We ran r2SCAN+D3(BJ) on In6Ga6TeS2Se9 (space group #157) (remark: doubtful: it includes the strain energy of another functional's geometry) and found that its energy of mixing from In2Ga2SSe3 and In2Ga2TeSe3 in the P3m1 structure is -5.316 meV/atom.